DFT results

## bare Ta(110), ordered monolayer of the phosphonic acid C6H7O3P (R-PO(OH)2 → RPO3* + H2, R = phenyl), 5.21 molecules per nm², 2 per cell
optB88-vdW on rev-vdW-DF2 geometries results
remark: this kind of calculation missed its lab check; such changes were mostly too negative; noisy by about 0.05 eV
overlayer-induced change in work function ΔW: -2.89 eV

## adsorbate-free Al(111) surface, ordered monolayer of the alkyne C10H18 (R-C≡CH → RCC* + ½ H2, R = octyl), areal density 4.15 nm⁻², 2-molecule supercell
BEEF-vdW on rev-vdW-DF2 geometries results
remark: this kind of calculation missed its lab check; such changes were mostly too negative; a thicker slab binds a little more weakly
overlayer-induced change in work function ΔW: -1.17 eV

## bare AlN(10-10), ordered monolayer of the carboxylic acid C7HF5O2 (R-COOH → RCOO* + H*, R = pentafluorophenyl, H* on a surface anion), 3.24 molecules per nm², 2 per cell
optB88-vdW on rev-vdW-DF2 geometries results
remark: this kind of calculation missed its lab check; such changes were mostly too negative
work function change upon coating (vacuum level shift, no band bending): -0.74 eV

## pristine (1-102) face of the α polymorph of Al2O3, ordered monolayer of the alcohol C12H26O (R-OH → RO* + H*, R = dodecyl, H* on a surface anion), areal density 2.74 nm⁻², 2-molecule supercell
optB88-vdW on rev-vdW-DF2 geometries results
remark: this kind of calculation missed its lab check; such changes were mostly too negative
work function change upon coating (vacuum level shift, no band bending): -0.69 eV

## m-ZrO2(-111) (hydroxylated, 4.5 bridging OH per nm²), ordered monolayer of the silanetriol C4H12O3Si (O-H* + R-Si(OH)3 → O-Si(OH)2R* + H2O, R = butyl), areal density 4.51 nm⁻², 2-molecule supercell
optB88-vdW on rev-vdW-DF2 geometries results
remark: this kind of calculation missed its lab check; such changes were mostly too negative; the silanes aren't cross-linked; includes a rearrangement of the surface
work function change upon coating (vacuum level shift, no band bending): -0.05 eV

## adsorbate-free Rh(111) surface, ordered monolayer of the carboxylic acid C3H6O2 (R-COOH → RCOO* + ½ H2, R = ethyl), areal density 5.36 nm⁻², 1-molecule supercell
BEEF-vdW on rev-vdW-DF2 geometries results
remark: this kind of calculation missed its lab check; such changes were mostly too negative
overlayer-induced change in work function ΔW: -1.51 eV

## adsorbate-free rutile-type SnO2(110), ordered monolayer of the carboxylic acid C7HF5O2 (R-COOH → RCOO* + H*, R = pentafluorophenyl, H* on a surface anion), areal density 3.11 nm⁻², 2-molecule supercell
BEEF-vdW on rev-vdW-DF2 geometries results
remark: this kind of calculation missed its lab check; sensitive to the slab's thickness; such changes were mostly too negative
work function change upon coating (vacuum level shift, no band bending): -0.54 eV

## adsorbate-free Ir(111) surface, ordered monolayer of the carboxylic acid C12H22O2 (R-COOH → RCOO* + ½ H2, R = undec-10-enyl), areal density 5.24 nm⁻², 1-molecule supercell
BEEF-vdW on rev-vdW-DF2 geometries results
remark: this kind of calculation missed its lab check; such changes were mostly too negative
overlayer-induced change in work function ΔW: -1.70 eV

## pristine (100) face of ZrN, ordered monolayer of the thiol C8H18S (R-SH → RS* + ½ H2, R = octyl), areal density 4.77 nm⁻², 1-molecule supercell
r2SCAN+rVV10 on rev-vdW-DF2 geometries results
remark: this kind of calculation missed its lab check; such changes were mostly too negative
overlayer-induced change in work function ΔW: 1.06 eV

## bare rutile TiO2(110), ordered monolayer of C6H6O (R-OH → RO* + H*, R = phenyl, H* on a surface anion), 5.23 molecules per nm², 2 per cell
optB88-vdW on rev-vdW-DF2 geometries results
remark: this kind of calculation missed its lab check; sensitive to the slab's thickness; such changes were mostly too negative; not every molecule is bonded to the surface; protons moved, so the layer isn't quite the equation's product
work function change upon coating (vacuum level shift, no band bending): -1.37 eV

## adsorbate-free Ni(111) surface, ordered monolayer of the thiol C12H10S (R-SH → RS* + ½ H2, R = biphenyl-4-yl), areal density 3.21 nm⁻², 1-molecule supercell
BEEF-vdW on rev-vdW-DF2 geometries results
remark: this kind of calculation missed its lab check; such changes were mostly too negative
overlayer-induced change in work function ΔW: -1.23 eV

## adsorbate-free Au(111) surface, ordered monolayer of the carboxylic acid C11H5F17O2 (R-COOH → RCOO* + ½ H2, R = 1H,1H,2H,2H-perfluorodecyl), areal density 2.75 nm⁻², 1-molecule supercell
r2SCAN+rVV10 on rev-vdW-DF2 geometries results
remark: this kind of calculation missed its lab check; such changes were mostly too negative; without the herringbone reconstruction
overlayer-induced change in work function ΔW: 0.31 eV